Computed values

* CSi (space group #186), substitutional In on the Si site at the C core of the basal 90° Shockley partial dislocation, 4H polytype, Burgers vector 1/3⟨1-100⟩, line along ⟨11-20⟩, glide plane (0001), core structure: glide set, with the single-period reconstruction, one defect per 12.3 Å of line: HSE06 on r²SCAN geometries (remark: not checked against measurements) most stable charge state (at the core, Fermi level at mid-gap) -1 e, most stable charge state (in the bulk, Fermi level at mid-gap) -1 e, transition level above the bulk valence band (+1/0, at the core) 0.72 eV, transition level above the bulk valence band (0/-1, at the core) 0.73 eV, transition level above the bulk valence band (0/-1, in the bulk) 0.37 eV
* InGaZnO4 (space group P2/m), Si on Ga's site next to a vacancy of In, with its cations ordered, on the In site with 6 O neighbours at a mean 2.19 Å, net spin 2 μB at charge +2 and 1 μB at charge +1: hybrid DFT (HSE06) (remark: the same atoms are lower as another defect; from an extrapolated curve; such values missed their lab check) relaxation energy (charge +2, from the geometry of charge +1) 1.04 eV, Huang Rhys factor (charge +2, from the geometry of charge +1) 33
* the aqueous oxidation of the Si-Ge bond of SiH(OH)2-GeH3 (a cluster model of SiGe) by H2O2 with F⁻, 3 further explicit waters, etchant at 1 mol/L, its parts already together, multistep oxidation: LC-ωPBE-D3(BJ)/SMD//B3LYP-D4 (remark: this method missed its lab check; ωB97M-V's barriers for Ge and SiGe are far above those from measured etch rates) Gibbs energy barrier at 25 °C (largest rise from the reactants or any minimum reached first) 85.7 kJ/mol, log10 of the Eyring rate per bond in s⁻¹ (25 °C, 1 mol/L of preassociated etchant) -2.2
* Al$_3$Zr (space group #139), unsupported (110) film with a thickness of 0.42 nm, made, 3-atomic-layer D023 slab, both terminations Al, 300 K, in-plane current along [1$\bar{1}$$\bar{1}$]: DFT (r2SCAN) (remark: not checked against measurements; partly reconstructed from the ideal cut) ballistic conductance per width 1.51 G₀/nm, ballistic conductance per cross-sectional area 0.276 ×10¹⁵ S/m², ratio to the bulk's ballistic conductance per area 0.880, ratio to the bulk's conductivity (at the same constant relaxation time) 0.509
* TiO$_2$ in the rutile structure with Ti partially replaced by Zn and Ta (2 and 4, respectively, in 12 formula units), lowest arrangement found, stress-free, space group Cmmm, the ideal rutile cell's axes a ≤ b, single domain at 0 K and fixed strain: DFT (LDA) (remark: the same calculation in r2SCAN+rVV10 missed its lab check; undoped rutile TiO2 comes out much too soft) permittivity between fields of ±1 MV/cm (along b) 101, polarization induced by 1 MV/cm (along b) 8.85 μC/cm², energy density stored at 1 MV/cm (along b) 4.24 J/cm³
* clean Ni(111), ordered monolayer of the carboxylic acid C7HF5O2 (R-COOH → RCOO* + ½ H2, R = pentafluorophenyl), 3.85 molecules/nm², 2 per cell: optB88-vdW on rev-vdW-DF2 geometries (remark: this kind of calculation missed its lab check; such changes were mostly too negative; noisy by about 0.05 eV) change in work function on coating 0.14 eV
* surface reaction MoO$_2$Br$_2$_ad → MoOBr$_2$_ad + O_ad on Si-terminated Mo$_3$Si(110) in the presence of 7.4 coadsorbed Cl per nm², supercell area of 1.35 nm²: harmonic transition-state theory on r²SCAN+rVV10//rev-vdW-DF2 (remark: the same calculation in rev-vdW-DF2 missed its lab check on clean surfaces' barriers; the layer rearranges into a higher form than its reference, and a lower one may exist; the saddle has no imaginary mode on a rigid slab; may be too fast, as any rise to the separated fragments isn't counted) log10 of the forward rate constant in s⁻¹ (200 °C) 6.0, log10 of the forward rate constant in s⁻¹ (300 °C) 6.9, log10 of the forward rate constant in s⁻¹ (400 °C) 7.6
* WSi2 (space group I4/mmm), Os on W's site: optB86b-vdW on r²SCAN geometries (remark: not checked against measurements; may not be converged with the cell's size) solution energy (against bulk Os and bulk W) 0.81 eV
* a free-standing (112) film of 8 cation layers cut from tetragonal (P42/nmc) ZrO2, indexed on a 3.6 × 3.6 × 5.2 Å cell, bare: r²SCAN+rVV10 (remark: this method missed its lab check; it may have no barrier to the lower form; only metastable) change from the bulk in the spacing between cation layers 1 and 2 (counted from the surface, mean of both faces) -16.1 %, change from the bulk in the spacing between cation layers 2 and 3 (counted from the surface, mean of both faces) 9.8 %, change from the bulk in the spacing between cation layers 3 and 4 (counted from the surface, mean of both faces) -1.1 %, change from the bulk in the spacing between cation layers 4 and 5 (counted from the surface, mean of both faces) 0.2 %
* amorphous InGaZnO_x (In/Ga/Zn molar ratio 3/1/1), O atom (bonded to 1 In, 2 Ga and 1 Zn at 1.92 to 2.20 Å), quenched sample no. 7, free of defects: DFT (r2SCAN) (remark: such values missed their lab check; a learned potential made the glass) quadrupole coupling C_Q of ¹⁷O 3.53 MHz, field-gradient asymmetry η 0.83
* t-phase (P42/nmc) Hf$_{0.5}$Zr$_{0.5}$O$_2$ with Ca dopants on 3.12% of cation sites and both compensating (1.56%) and uncompensated (1.56%) vacancies on the O sublattice, fully relaxed, single Zr$_{16}$Hf$_{15}$CaO$_{62}$ SQS: hybrid DFT (HSE06) (remark: not checked against measurements) calculated band gap (counting any defect levels) 2.26 eV
* the reaction Cu(dmap)2* + H* → Cu(dmap)* + Hdmap* on Al-terminated θ-CuAl2(001), Hdmap: 1-dimethylamino-2-propanol, dmap: 1-dimethylamino-2-propoxide: harmonic transition-state theory on optB88-vdW//rev-vdW-DF2 (remark: the same calculation in rev-vdW-DF2 missed its lab check on barriers) log10 of the backward rate constant in s⁻¹ (300 °C, per site at unit coverages) 5.9
* aminated monoclinic HfO2(001), with 3.8 bridging NH2 and 3.8 bridging OH per nm², then modified (NH2 replaced by Cl: 0.9 per nm²), recoil ejection of HfCl from the surface, recoil group: whole HfCl, direction: outward normal, Hf-O bonds to surface: 5, depth of group's Hf below highest atom: 2.54 Å, cell: 1.06 nm², temperature: 0 K: r²SCAN molecular dynamics (remark: not checked against measurements; it probably comes clear as an ion, and the cost of making it neutral is counted; may be off, as the trajectory didn't conserve energy well) outward kinetic energy left to the HfClO2 once it has escaped (estimated after a recoil of 17.14 eV) 0.29 eV
* TiN/o-Hf$_{0.5}$Zr$_{0.5}$O$_2$/TiN stack in short circuit ((001)-oriented Pca2_1 film, Ti-terminated (111) electrodes), 8 cation planes thick, ordered alloy, rock-salt TiN strained to the film, abrupt single-domain model, polarization relative to cubic fluorite, Ta in place of the metal of the electrode's first plane at the top interface, polarized toward the top interface: HSE06 band edges on the r²SCAN+rVV10 line-up (remark: this method missed its lab check) electron barrier (interface that the polarization points away from) 1.38 eV, electron barrier (interface that the polarization points toward) 1.75 eV, hole barrier (interface that the polarization points away from) 4.40 eV, hole barrier (interface that the polarization points toward) 4.02 eV
* aqueous conversion of [TiO(C3H3O4)(H2O)3]⁺ (distorted octahedral, singlet, ligand bound by 2 carboxyl O, protonated at carboxyl O) to [Ti(C3H3O4)(OH)2(H2O)3]⁺ (octahedral, singlet, ligand bound by 1 carboxyl O, protonated at carboxyl O), balanced by liquid water; ligand, in any protonation state: malonate: LC-ωPBE-D3(BJ)/SMD//B3LYP-D4 with no outer waters (remark: not checked against measurements) standard Gibbs energy change at 25 °C 14.1 kJ/mol
* rhodium interstitial in amorphous SnO$_2$, charge state +3, averaged over the lowest-energy site in each cell: DFT (r2SCAN) (remark: this method missed its lab check; a learned potential made the glass; charge or spin leaves the guest in some cells) distance from Rh to its nearest atom 1.93 Å
* (110) face of alpha-PdCl$_2$, reaction Pd* + 2 Cl* + H2(g) → Pd vacancy + PdHCl(g) + HCl(g) at a top Pd atom (originally bonded to 4 Cl), 1.55 nm² supercell: HSE06-D3(BJ)//r²SCAN+rVV10 (remark: r2SCAN+rVV10 missed its lab check on which materials etch) overall reaction energy per atom removed 5.52 eV
* Si$_2$Zr (space group #63), chlorine trapped by the zirconium vacancy, Cl in V_Zr (3 Zr, 7 Si nearby), displaced host Si, solution energy with vacancy formation, Cl from HCl, H$_2$ released, μ_Zr = elemental Zr: PBEsol on rescaled r²SCAN geometries (remark: not checked against measurements) solution energy (without zero-point energy) 6.19 eV, solution energy (with zero-point energy from r2SCAN) 6.18 eV
* O_i point defect near the interface of a-ZrO$_2$ on a-Al$_2$O$_3$, interface 2, 4.4 Å into a-ZrO$_2$, charge +2: bonded to 2 O + 1 Zr, charge -2: bonded to 3 Zr: DFT (r2SCAN) (remark: one site in one model; includes a wider rearrangement of the stack; the defect moves or rebonds away from this site; its depth differs with its charge; the same calculation in HSE06 missed its lab check) transition level above valence band of amorphous ZrO2 (0/-2) 1.03 eV
* surface reaction SiH$_2$I$_2$* → SiHI$_2$* + H* on silicon-terminated NbSi$_2$(10$\bar{1}$2) precovered with 7.8 CH$_3$/nm², supercell area of 1.53 nm²: harmonic transition-state theory on optB88-vdW//rev-vdW-DF2 (remark: the same calculation in rev-vdW-DF2 missed its lab check on clean surfaces' barriers; the surface itself rearranges; the layer rearranges into a higher form than its reference, and a lower one may exist; may include a further rebuilding of the surface; any barrier to entering the layer is left out) log10 of the reaction probability per collision from the gas (300 °C, if the layer doesn't block it) -10.8
* Sb2Te3, recoiling Sb atom, tetradymite structure, bonded to 6 Te, 140-atom cell at 0 K, at r2SCAN+rVV10's lattice, kicked along [-0.49 -0.51 1 -0.26], 24° from pointing at a bonded neighbour, on a line that passes 1.3 Å from the Te atom 2.9 Å ahead, one trajectory after a recoil of 13.1 eV: PBEsol on r²SCAN geometries (remark: not checked against measurements) energy stored in the relaxed damage 2.79 eV
* gas-phase reaction Ru(C2H5)Cp(CO)2 + Si(OH)3(Si(OH)3) → Ru(Si(OH)3)(C2H5)(CO)2 + Si(OH)3(cyclo[CHCHCHCHCH]), second reactant: a molecular model of an oxygen vacancy, which is an Si-Si bond; surface modeled: silica: PBE0-D3(BJ)//ωB97X-D3(BJ) (ωB97X-V for some structures) (remark: not checked against measurements) reaction enthalpy at 298 K 75.3 kJ/mol
* ordered Sc$_{0.125}$Al$_{0.875}$N (space group #8), point defect Li$_{\mathrm{i}}$, alloy with an ordered atomic arrangement: DD-RSH-CAM (remark: a lower state may be missing; the carriers may be the host's own; this method missed its lab check on levels) zero phonon line (hole capture at charge 0) 5.69 eV, relaxation energy (hole capture at charge 0) 1.11 eV, mean phonon energy (hole capture at charge 0) 74 meV, lower bound on the Huang Rhys factor (hole capture at charge 0) 14.9, classical barrier to nonradiative capture (hole capture at charge 0) 4.74 eV, emission peak if radiative (hole capture at charge 0) 4.58 eV
* Si$_2$Ti (space group #63), point defect Mo$_{\mathrm{Si}}$, lowest-energy inequivalent site: PBEsol on r²SCAN geometries (remark: not checked against measurements) solution energy (against bulk Mo and bulk Si) 1.55 eV